{"formula": "InGa2Al3As6", "sg": "No. 156", "case": "+0.8% uniaxial strain along [11-20]", "xc": "MACE-MPA-0+D3(BJ) (machine-learned potential)", "elastic strain energy [meV atom⁻¹]": 0.402, "uniaxial tensile stress (negative in compression) [GPa]": 0.674}